At the PBEsol on r2SCAN+rVV10 geometries level, a slab model of the orthorhombic Pca21 HfO₂ (111) surface (free-standing, 5 cation layers) (polar axis along c, 1 O per surface replaced by 2 Cl each, per 45 Å² cell) (remark: not checked against measurements) shows an energy of the crystal that it was cut from relative to the bulk monoclinic (P21/c) phase of 60.0 meV per cation and a vacuum level at the polarization's positive face minus that at its negative face of -1.87 eV.
At the r2SCAN on r2SCAN+rVV10 geometries level, a slab model of the tetragonal ZrO₂ (112) surface (P42/nmc, free-standing, 8 cation layers) (orientation given for a 3.6 × 3.6 × 5.2 Å bulk cell, top and bottom each with 1 × (O exchanged for 2 Cl) per 37 Å²) (remark: not checked against measurements) shows an energy of the crystal that it was cut from relative to the bulk monoclinic (P21/c) phase of 79.8 meV per cation.
At the r2SCAN+rVV10 level, a slab model of the orthorhombic Pca21 Hf₀.₅Zr₀.₅O₂ (101) surface (free-standing, 4 cation layers) (adsorbate-free, polar along c, Hf and Zr ordered in alternate layers) (remark: not checked against measurements) shows an energy of the crystal that it was cut from relative to the bulk monoclinic (P21/c) phase of 38.7 meV per cation and a vacuum level at the polarization's positive face minus that at its negative face of -0.95 eV.